Calculated properties

Calculations on Sc2Ru2Al [Immm] with r²SCAN yield a spectral position of the reflectivity minimum of 410 nm and a reflectance at the dip minimum of 50 %.

With r²SCAN, we obtain for MgZrFe₄ [F4̄3m] a spectral position of the reflectivity minimum of 440 nm and a reflectance at the dip minimum of 47 %.

Calculations on Zr₂NbGa [P4/mmm] with r²SCAN yield a spectral position of the reflectivity minimum of 550 nm and a reflectance at the dip minimum of 50 %.

With r²SCAN, we obtain for MnNi2Pd [P4/mmm] a spectral position of the reflectivity minimum of 700 nm and a reflectance at the dip minimum of 50 %.

With r²SCAN+U, we obtain for YbCu₂Mo₃O₁₂ [P2₁/m] a spectral position of the reflectivity minimum of 560 nm and a reflectance at the dip minimum of 15 %.

Calculations on Ca₆In₂N [Fm3̄m] with r²SCAN yield a spectral position of the reflectivity minimum of 470 nm and a reflectance at the dip minimum of 39 %.

With r²SCAN, we obtain for PaPdCu₄ [F4̄3m] a spectral position of the reflectivity minimum of 580 nm and a reflectance at the dip minimum of 46 %.

With r²SCAN+rVV10, we obtain for Ca₂InBiAs [P2₁/m] a spectral position of the reflectivity minimum of 470 nm and a reflectance at the dip minimum of 38 %.

With r²SCAN, we obtain for NbSn₂ [Fddd] a spectral position of the reflectivity minimum of 500 nm and a reflectance at the dip minimum of 48 %.

Calculations on Ba2InGa [Amm2] with r²SCAN yield a spectral position of the reflectivity minimum of 420 nm and a reflectance at the dip minimum of 39 %.

With r²SCAN+rVV10, we obtain for La₄PtPSe₂ [P2/m] a spectral position of the reflectivity minimum of 620 nm and a reflectance at the dip minimum of 17 %.

With r²SCAN, we obtain for Ni₆CuAl₅ [Immm] a spectral position of the reflectivity minimum of 450 nm and a reflectance at the dip minimum of 36 %.